Calculated properties

compound & case & functional & remark & Cu Bader charge (ground state) [e] & net Bader charge of the core-ionized copper atom, core-hole charge included [e] \\
\hline
pristine Cu(111) & surface Cu atom (bonded to 9 Cu, and to Sb of the adsorbate; level with the adsorbate-free surface's top heavy atom; one of 3 alike) beside reacted SbI3 (split into Sb (on Cu) and 3 × I (on Cu)), at a coverage of 1.14/nm² & r²SCAN on r²SCAN+rVV10 geometries & other products may be lower & -0.08 & 0.43 \\